DFT results

Formula & Symmetry & System & experimental value & Method & Remark & Result \\
\hline
HgSnSeTe & Ima2 & - & - & r²SCAN & - & volume 30 Å³ per atom \\
Fe$_6$PtCo & P4/mmm & -3% biaxial strain parallel to (110) & - & EAM (force field) & - & volume 11 Å³ per atom \\
ε-GaTe & - & - & GaTe (C2/m): formation enthalpy = -78 kJ/mol (298 K, calorimetry) & PET-MAD-S 1.6 (machine-learned potential) & doubtful: it includes the strain energy of another functional's geometry & formation energy -0.5 eV per atom \\
AgCuCl$_2$ & P3m1 & +2.4% equibiaxial strain in (0001), other strain components zero & - & GGA-PBE & without LO-TO splitting & highest zone-center phonon 220 cm⁻¹ \\
ZrN & P63/mmc & started as P-3m1 & - & GGA-PBEsol & doubtful & mean Fermi velocity 4.744 10⁵ m/s \\
Pt$_6$Ge$_2$Si & P$\bar{6}$ & -0.8% biaxial strain parallel to (11$\bar{2}$0) & - & r²SCAN & - & volume 15 Å³ per atom \\
C$_2$GaV & Cm & +4.5% biaxial strain in the (001) plane & - & GGA-PBEsol & - & calculated band gap 0.2 eV \\
InTe & P6$_3$/mmc & - & InTe (tetragonal, I4/mcm): density = 6.29 g/cm³ & PBE+D3(BJ) & - & density 5.681 g/cm³; mean distance to the nearest neighbour 2.825 Å; lattice constant a 4.314 Å; lattice constant c 17.59 Å; mean distance from the Te site to its 3 nearest neighbours 2.860 Å \\
TaNbO5 & Pmm2 & +1% biaxial strain in the (001) plane & - & GGA-PBE & - & calculated smallest direct gap 2.306 eV \\
HfTi$_2$N$_3$ & I4/mmm & +0.75% biaxial strain parallel to (001) & - & PET-MAD-S 1.6 (machine-learned potential) & - & energy relative to the unstrained cell 2.146 meV/atom; mean in-plane stress, positive in tension 4.328 GPa \\
rocksalt RbCl & Fm$\bar{3}$m & - & formation enthalpy = -435.4 kJ/mol (B1, 298.15 K) & SevenNet-0 (machine-learned potential) & - & formation energy -2.0 eV per atom \\
Cd$_3$AsSb & Cmme & - & - & PET-MAD-S 1.6 (machine-learned potential) & - & bulk modulus 45 GPa \\
HfWV$_2$O$_8$ & Pmmm & - & - & GGA-PBE & - & magnetic moment 0.3 μB per atom \\
antifluorite K$_2$Se & Fm$\bar{3}$m & constrained to the K$_2$S lattice & - & WC & without LO-TO splitting & highest zone-center phonon 149 cm⁻¹ \\
MgZnO$_2$ & Pmn2$_1$ & - & - & GGA-PBEsol & - & lowest optical phonon at the zone centre (negative if imaginary) 109.0 cm⁻¹; mean electronic relative permittivity 3.761 \\
SrCd$_2$Sb$_2$ & P$\bar{3}$m1 & - & - & GGA-PBE & without LO-TO splitting & highest zone-center phonon 129 cm⁻¹ \\
Cs$_2$RbNiF$_6$ & C2/m & - & - & PBE+U & - & lattice constant a 11.37 Å; lattice constant b 6.564 Å; lattice constant c 6.565 Å; β of the conventional cell 125.3 ° \\
Ge$_2$InSb$_3$Te$_4$Se$_4$ & Cm & - & - & GGA-PBE & - & density of states within about 0.4 eV of the Fermi level 0.284 states/eV per atom \\
wurtzite-derived MgGeN$_2$ & - & +3% biaxial strain parallel to (100) & - & PBE+D3 & - & volume 13 Å³ per atom \\
SnPbCd$_2$Zn$_4$Te$_8$ & Pm & - & - & GGA-PBE & - & volume 34 Å³ per atom \\
Ca$_2$In$_2$O$_5$ & Ima2 & -0.5% biaxial strain parallel to (001) & - & GGA-PBE & - & energy relative to the unstrained cell 0.429 meV/atom; mean in-plane stress, positive in tension -1.033 GPa \\
Mg$_3$ZnTe$_4$ & Cmmm & uniaxial ε_[001] = +3%, ε$_⊥$ = 0 & - & HSE06@PBE & - & calculated band gap 0.8 eV \\
YScGa$_4$N$_6$ & Cm & +1.6% biaxial strain parallel to (100) & - & GGA-PBEsol & - & hole mass (harmonic mean over directions) 1.333 m_e; energy relative to the unstrained cell 4.332 meV/atom; mean in-plane stress, positive in tension 3.487 GPa \\
PbGe$_3$ & P$\bar{4}$m2 & - & - & GGA-PBE & - & volume 28 Å³ per atom \\